HSE06+D3(BJ) predicts that BiSbSSeTe (space group C2/m) (remark: doubtful: it includes the strain energy of another functional's geometry) has a mixing enthalpy with respect to C2/m Sb2SSeTe and C2/m Bi2SSeTe of -8.656 meV per atom.

OFR2 predicts that Bi3SbS2Se2Te2 (space group Cm, #8) (remark: doubtful: it includes the strain energy of another functional's geometry) has a mixing enthalpy with respect to C2/m Sb2SSeTe and C2/m Bi2SSeTe of -2.700 meV per atom.

r²SCAN+rVV10 predicts that BiSb3S2Se2Te2 (space group Cm, #8) (remark: doubtful: it includes the strain energy of another functional's geometry) has a mixing enthalpy with respect to C2/m Sb2SSeTe and C2/m Bi2SSeTe of -2.612 meV per atom.